formula  space group  case  functional  remark  result
amorphous 2:3:1 indium-gallium-zinc oxide  -  O atom (neighbours Ga at 1.80 Å (which has 4 O), Zn at 1.98 Å (4 O), In at 2.09 Å (5 O); 2.94 Å from the defect) at interstitial H (charge -1; as H on metal; nearest metals In at 2.0 Å, In at 2.0 Å, Ga at 2.6 Å, Zn at 3.2 Å and In at 3.3 Å)  HSE06 ΔSCF on r²SCAN geometries  not checked against measurements; a learned potential made the glass; usually not the lowest form at this charge; without the cell's charged background, about 0.2 eV higher per unit of positive charge  O 1s core-level binding energy shift relative to the O average in the defect-free film -0.32 eV
metal-insulator-metal stack (amorphous Al2O3, W(110) electrodes, O excess of 6.2 atoms/nm²)  -  O atom (bonded to 3 Al at 1.82 to 1.88 Å; 2.8 Å from the defect's centre; 3.3 Å into the amorphous Al2O3 from the electrode's outer plane) at interstitial O (1.3 Å outside the electrode's outer plane) in a stack  r²SCAN ΔSCF  atoms' shifts narrowly missed their lab check; one small model of the interface; the stack has a lower, rebuilt form; the shift's zero is unsure by a few tenths of an eV  O 1s BE shift (reference: mean peak position in defect-free amorphous Al2O3, 3–5.5 Å from the metal) -0.43 eV
a-In-Ga-O (cation ratio In:Ga = 1:5)  -  O atom (neighbours Ga at 1.78 Å (which has 4 O), Ga at 1.79 Å (4 O); 3.26 Å from the defect) at an O vacancy (charge 0; the missing O was bonded to 1 In and 2 Ga; nearest metals Ga at 1.4 Å, In at 2.0 Å, Ga at 2.7 Å, Ga at 2.9 Å and Ga at 3.3 Å)  LAK ΔSCF on r²SCAN geometries  not checked against measurements; a learned potential made the glass  O 1s core-level binding energy shift relative to the O average in the defect-free film -0.99 eV
amorphous 4:1:1 indium-gallium-zinc oxide  -  O atom (neighbours Ga at 1.85 Å (which has 4 O), In at 2.06 Å (5 O), In at 2.14 Å (5 O); 2.33 Å from the defect) at an O vacancy (charge +2; the missing O was bonded to 2 In and 1 Ga; nearest metals In at 2.5 Å, Ga at 2.6 Å, In at 2.6 Å, In at 3.2 Å and In at 3.5 Å)  HSE06 ΔSCF on r²SCAN geometries  not checked against measurements; a learned potential made the glass; without the cell's charged background, about 0.2 eV higher per unit of positive charge  O 1s core-level binding energy shift relative to the O average in the defect-free film 0.79 eV
glassy Ga2O3  -  O atom (of a hydroxyl; neighbours Ga at 1.87 Å (which has 4 O), Ga at 1.98 Å (5 O); H at 0.983 Å; 0.98 Å from the defect) at interstitial H (charge +1; as a hydroxyl; nearest metals Ga at 2.4 Å, Ga at 2.5 Å, Ga at 2.8 Å, Ga at 3.0 Å and Ga at 3.1 Å)  r²SCAN ΔSCF  a learned potential made the glass; includes a lasting rearrangement of the glass; without the cell's charged background, about 0.2 eV higher per unit of positive charge  O 1s core-level binding energy shift relative to the O average in the defect-free film 1.15 eV
amorphous 3:1:1 indium-gallium-zinc oxide  -  O atom (neighbours Ga at 1.89 Å (which has 4 O), Ga at 1.89 Å (4 O), In at 2.21 Å (5 O); 2.49 Å from the defect) at interstitial H (charge -1; as H on metal; nearest metals In at 1.7 Å, Ga at 2.4 Å, Ga at 2.9 Å, In at 2.9 Å and In at 3.2 Å)  HSE06 ΔSCF on r²SCAN geometries  not checked against measurements; a learned potential made the glass; usually not the lowest form at this charge; without the cell's charged background, about 0.2 eV higher per unit of positive charge  O 1s core-level binding energy shift relative to the O average in the defect-free film 0.25 eV
HfO2/SiO2/strained-Si0.75Ge0.25(001) stack (Si in-plane lattice parameter)  -  added O atom (bonded to 1 H at 0.96 Å and 1 Si at 1.66 Å with an angle of 117°; 0.8 Å into the amorphous SiO2 from the Si0.75Ge0.25/SiO2 interface at the channel's lower face) at a Si dangling bond (backed by two Ge and one Si) with added OH (charge 0; 0.3 Å into the amorphous SiO2 from the Si0.75Ge0.25/SiO2 interface at the channel's lower face) in a stack  HSE06 ΔSCF  atoms' shifts narrowly missed their lab check; one small model of the interface; the alloy is an ordered stand-in  O 1s BE shift vs. the mean BE inside defect-free a-SiO2 on the channel's top surface -0.23 eV
hexagonal La2O3  P-3m1  substitutional Sr on the La site neighboring substitutional Zr on the La site, charge 0, atom: O with 1 Zr at 2.07 Å, 2 La at 2.38 Å and 1 Sr at 2.45 Å, 2.1 Å from the defect  PBEsol ΔSCF on r²SCAN geometries  such values missed their lab check  ΔEB(O 1s) relative to the same site in the perfect lattice 0.28 eV; O 1s core-level binding energy shift relative to the average over O sites in the perfect crystal 0.41 eV